Computed values

α-PbO2-type TiO2 with 1 In for Ti and 1 Cl for O in 16 formula units, lowest arrangement found, stress-free by r2SCAN+rVV10 (remark: this method missed its lab check; the rutile cell can't hold a distortion that may lower it; these methods wrongly put other TiO2 phases below rutile; the α-PbO2-type cell's phonons weren't tested) → relative energy (rutile = 0) -7.4 meV per formula unit
the aqueous cleavage of the Si-N bond of Si(CH2SiH3)(OH)2-NHSiH3 (a cluster model of SiCN) by OH⁻ with N(CH3)4⁺, 3 further explicit waters, etchant at 1 mol/L, its parts already together, an alternative to the lowest path found, associative path by LC-ωPBE-D3(BJ)/SMD//B3LYP-D4 (remark: this method missed its lab check; ωB97M-V's Si-N barriers are far below those from measured etch rates) → activation free energy at 25 °C (largest rise from the reactants or any earlier minimum) 70.1 kJ/mol
Pd substituting for one Ir atom at a depth of 0.8 Å in Si-terminated IrSi(011), indices refer to a cell with b < a < c by rev-vdW-DF2 → height h of Pd above the top atoms of the bare surface -0.64 angstrom, Δr(Pd) relative to the lattice site 0.21 angstrom, d_min(Pd–Si) 2.42 angstrom, d_min(Pd–Ir) 2.80 angstrom, atoms-in-molecules (AIM) charge of palladium -0.50 e, maximum host-atom displacement 0.12 angstrom
Ru(10-10) with 6.5 Cl/nm² on the terrace, etch step *RuOCl + *Cl → RuOCl2(g) (the Ru is an adatom, and takes Cl from the terrace), surface area of 0.92 nm² per cell by transition-state theory on RPBE//r2SCAN+rVV10 (remark: not checked against measurements; its electronic state is in doubt; r2SCAN+rVV10's magnetism here may be an artefact; the products lie above the transition state; the saddle may be that of another motion) → log10(k/s⁻¹) for barrier crossing at 25 °C 7.7, log10(k/s⁻¹) for barrier crossing at 250 °C 10.0, log10(k/s⁻¹) for barrier crossing at 600 °C 11.3